{"formula": "wurtzite GaN", "sg": "P63mc", "case": "F on N's site next to Mg on Ga's site, charge 0, spin 1/2, about C1 symmetry, nucleus: N with 4 Ga at 1.94 to 1.95 Å, 1.95 Å from the atom with the most spin", "xc": "r²SCAN on HSE06 geometries", "remark": "this charge is never the stable one; in a test radical the isotropic part was over 25% off the all-electron value", "¹⁴N Fermi contact hyperfine constant [MHz]": 29.0, "axial part b of the ¹⁴N hyperfine interaction (A∥ = a_iso + 2b) [MHz]": 3.02}
{"formula": "wurtzite AlN", "sg": "P63mc", "case": "O on N's site next to Zr on Al's site, charge -1, spin 1/2, about Cs symmetry, nucleus: N with 3 Al at 1.85 to 1.88 Å and 1 Zr at 2.12 Å, 2.12 Å from the atom with the most spin, mean of 2 alike", "xc": "r²SCAN on HSE06 geometries", "remark": "in a test radical the isotropic part was over 25% off the all-electron value", "¹⁴N Fermi contact hyperfine constant [MHz]": 2.03, "axial part b of the ¹⁴N hyperfine interaction (A∥ = a_iso + 2b) [MHz]": 1.39}
{"formula": "BN", "sg": "F-43m", "case": "Be on B's site next to interstitial H, charge -1, spin 1/2, about C3v symmetry, nucleus: N with 4 B at 1.56 to 1.58 Å, 3.09 Å from the atom with the most spin, mean of 3 alike", "xc": "PBEsol on HSE06 geometries", "remark": "this charge is never the stable one", "¹⁴N Fermi contact hyperfine constant [MHz]": 10.8, "axial part b of the ¹⁴N hyperfine interaction (A∥ = a_iso + 2b) [MHz]": 0.20, "¹⁴N quadrupole coupling constant e²qQ/h [MHz]": -0.06, "∫(ρ↑ − ρ↓) dV over the atom's Voronoi cell [electrons]": 0.005}